[LDA] Fe3B (Pnma, #62), (010)-oriented surface, 6.5 Å film: DOS within ~0.2 eV of EF = 0.955 states/eV per atom, spin polarization around the Fermi energy = -25.12 %, largest local spin magnetic moment μ_spin = 2.409 μB
[HISS] μ-phase Ta6Ni7, (10-11)-oriented surface, 8.2 Å film: DOS within ~0.2 eV of EF = 0.635 states/eV per atom
[LDA] Ni3GeTe2 (P6_3/mmc, #194), two-dimensional structure, 2 layers: DOS within ~0.2 eV of EF = 0.585 states/eV per atom
[TASK] ordered W0.5Mo0.5, slab model of the (100) surface, about 8 Å thick, with Ru for the outermost Mo: DOS within ~0.2 eV of EF = 0.859 states/eV per atom
[HSE06] MoNi3 (Pmmn, #59): DOS within ~0.2 eV of EF = 0.481 states/eV per atom
[r2SCAN] ScMoO2 (R-3m), (11-20) surface, 10.6 Å film (remark: doubtful: the cells may differ in a second way, such as a distortion that only some of them made, so their differences needn't come from the stated change): DOS within ~0.2 eV of EF = 0.361 states/eV per atom
[GAM] TaNi4P2 (P42/mnm), (001) surface, 5.2 Å film: DOS within ~0.2 eV of EF = 0.889 states/eV per atom
[r²SCAN-L] Hf6NiSe2 (P-62m), (10-10) surface, 19.0 Å film: DOS within ~0.2 eV of EF = 0.766 states/eV per atom
[HSE06] Rh3CuZn2 (Cmmm, #65), (010)-oriented surface, 12.6 Å film: DOS within ~0.2 eV of EF = 0.544 states/eV per atom
[r²SCAN+D3(BJ)] Sr2RhZn (R3m, #160), (11-20)-oriented surface, 4.3 Å film (remark: doubtful): DOS within ~0.2 eV of EF = 0.721 states/eV per atom
[HSE06] HfTiNbPd (P4mm), (110) surface, 6.9 Å film: DOS within ~0.2 eV of EF = 0.842 states/eV per atom
[HSE06] YNiCu (Pmma, #51): DOS within ~0.2 eV of EF = 0.443 states/eV per atom